First-principles data

- titanium nitride TiN (space group Fm$\bar{3}$m), P bound to the Ti vacancy, P coordinated by 3 N: RPBE on rescaled r²SCAN geometries (remark: not checked against measurements; the small cell strains the interstitial, raising its energy) vacancy trapping energy of interstitial phosphorus neglecting zero-point energy (positive when trapping is favorable) 4.88 eV, energy released when the vacancy captures an interstitial P atom (positive if exothermic, with r²SCAN zero-point correction) 4.90 eV
- tantalum nitride TaN (space group P$\bar{6}$m2), P bound to the Ta vacancy, P coordinated by 2 N: PBEsol on rescaled r²SCAN geometries (remark: not checked against measurements; the small cell strains the interstitial, raising its energy) vacancy trapping energy of interstitial phosphorus neglecting zero-point energy (positive when trapping is favorable) 6.11 eV, energy released when the vacancy captures an interstitial P atom (positive if exothermic, with r²SCAN zero-point correction) 6.16 eV
- hafnium nitride HfN (space group Fm$\bar{3}$m), P bound to the Hf vacancy, P coordinated by 1 N: RPBE on rescaled r²SCAN geometries (remark: not checked against measurements; the small cell strains the interstitial, raising its energy) vacancy trapping energy of interstitial phosphorus neglecting zero-point energy (positive when trapping is favorable) 2.20 eV, energy released when the vacancy captures an interstitial P atom (positive if exothermic, with r²SCAN zero-point correction) 2.23 eV
- CoAl (space group Pm-3m), P trapped at a vacancy of Al, P next to 8 Co and 6 Al: RPBE on rescaled r²SCAN geometries (remark: not checked against measurements; run without spin, though r2SCAN would give the crystal moments; the small cell strains the interstitial, raising its energy) vacancy trapping energy of interstitial phosphorus neglecting zero-point energy (positive when trapping is favorable) 7.10 eV, energy released when the vacancy captures an interstitial P atom (positive if exothermic, with r²SCAN zero-point correction) 7.14 eV